Task: estimate the hybrid DFT (HSE06) result for the vacancy-Ge pair (V_Ga–Ge_Ga) in gallium nitride (GaN) (charge -1, spin 1/2, about Cs symmetry, nucleus: N with 4 Ga at 1.94 to 1.98 Å, 2.97 Å from the atom with the most spin, mean of 2 alike).
Answer: ¹⁴N isotropic hyperfine coupling constant 4.78 MHz, nitrogen-14 anisotropic hyperfine parameter (A∥ − a)/2 2.07 MHz, quadrupolar coupling constant CQ for nitrogen-14 -0.07 MHz, integrated spin magnetization in the atom's Voronoi volume 0.035 electrons, PAW-sphere s spin population of the atom 0.002 electrons and p-orbital spin population in the atom's PAW sphere 0.026 electrons

Task: estimate the transition-state theory on rev-vdW-DF2//r2SCAN+rVV10 result for the reaction N-H* + Ru(tmm)(CO)3 → N-Ru(CO)3(tmm·H)* (Ru(tmm)(CO)3 = tricarbonyl(trimethylenemethane)ruthenium) at a full inhibitor layer of hexafluoroacetylacetone (enol) (bound by Hhfac + NH2* → C5HO2F6* + NH3; 1.7 per nm²) on a-Si3N4 with 4.3 NH2/nm² and 4.3 NH/nm² (A = 1.16 nm², P = 10 Pa) (remark: not checked against measurements; from a constrained structure, not a true saddle; its edge-sharing tetrahedra may be unusually reactive; one patch of a glass that a learned potential made; the slab has a lower form; with estimated vibrations).
Answer: log k (base 10, k in s⁻¹) for the surface reaction from the adsorbed state at 250 °C -14.2

Task: estimate the ωB97M-V/SMD//B3LYP-D4 with 12 explicit outer waters result for [Fe(C2H3N3)(OH)(H2O)4]²⁺(aq) (octahedral, sextet, ligand bound by 1 ring N, protonated at ring N; ligand, in any protonation state: 1,2,3-triazole).
Answer: total IAO charge on the outer water molecules 0.54 e

Q: What does RPBE//rev-vdW-DF2 give for CH3O adsorbed on Ru(0001) precovered with 1.3 (EtCp) per nm² (1.59 nm² cell) (remark: the same calculation in rev-vdW-DF2 missed its lab check on clean surfaces; the clean surface's cell may differ in width)?
A: The shift in adsorption energy vs. the clean surface (positive if weaker) is 0.26 eV.

Q: What does ωB97X-D3(BJ) give for the transition state of the gas-phase reaction Ru(cyclo[CHCHCHCHN])(EtCp) + Si(OH)(NH2)3 → Ru(OSi(NH2)3)(EtCp) + cyclo[CHCHCHCHNH] (singlet path; second reactant: a molecular model of a silanol on nitride; surface modeled: silicon nitride) (remark: another of the model's groups binds in the highest saddle, which may lie too low)?
A: The imaginary frequency magnitude is 976 cm⁻¹, the ruthenium–nitrogen interatomic distance for the additional bond joining the reactants is 2.19 Å, the Ru-N MBO (additional reactant–reactant bond) is 0.41 and the Hirshfeld fragment charge (first reactant) is -0.01 e.

Task: estimate the PBEsol (partly with r2SCAN force constants) + T-matrix and Boltzmann transport result for Sb on P's site in zinc-blende AlP in F-43m (neutral, 1e20 defects/cm³) (remark: the same calculation in r2SCAN missed its lab check).
Answer: LTC at 300 K with a 20 nm boundary MFP 9.41 W/m·K, LTC at 300 K with a 100 nm boundary MFP 17.6 W/m·K and LTC at 300 K with a 1000 nm boundary MFP 26.7 W/m·K

Q: What does ωB97M-V//r2SCAN+rVV10 give for CHF3 on amorphous Al2O3 (7.2 F per nm²) (adsorbed without dissociation, 0.90/nm²) (remark: not checked against measurements; one small patch, and a learned potential made the glass; the surface is metastable, as it has a lower form)?
A: The electronic adsorption energy ΔE_ads, exothermic negative is -0.73 eV.

Task: estimate the LAK on r2SCAN geometries result for an O atom (bonded to 3 Ga; 2.18 Å from the defect) at an O vacancy (charge +2; the missing O was bonded to 2 In and 2 Ga; nearest metals In at 2.2 Å, Ga at 2.2 Å, Ga at 2.3 Å, In at 2.4 Å and In at 3.0 Å) in a-In–Ga–Zn–O with cation ratio In:Ga:Zn = 3:2:1 (remark: such values missed their lab check; a learned potential made the glass; includes a lasting rearrangement of the glass).
Answer: ¹⁷O quadrupole coupling C_Q (eQV_zz/h) 5.86 MHz